Calculated properties

Formula  System  Method  Remark  Result
single H trapped at an O vacancy in amorphous Ga–Sn–O with an Ga:Sn cation ratio of 1:1  averaged over sites  HSE06 hybrid DFT  a learned potential made the glass; not checked against measurements; leaves out levels buried in the valence band, so may be too shallow; some of its traps are shallow in r2SCAN, and may ionise in a larger cell  position of the filled Kohn-Sham defect state relative to the CBM, q = -1 -0.84 eV
interstitial H in amorphous In-Sn oxide (In:Sn = 1:1)  mean over sites  HSE06 (relaxed in HSE06)  a learned potential made the glass; not checked against measurements; leaves out levels buried in the valence band, so may be too shallow; some of its traps are shallow in r2SCAN, and may ionise in a larger cell  filled defect level E_d − E_CBM (Kohn-Sham), charge -1, as a hydroxyl beside two trapped electrons -0.76 eV